According to HSE, Fe10SiGe (C2/m) (remark: doubtful) has an energy of mixing from Fe5Si and Fe5Ge in the P-3m1 structure of 1.065 meV/atom.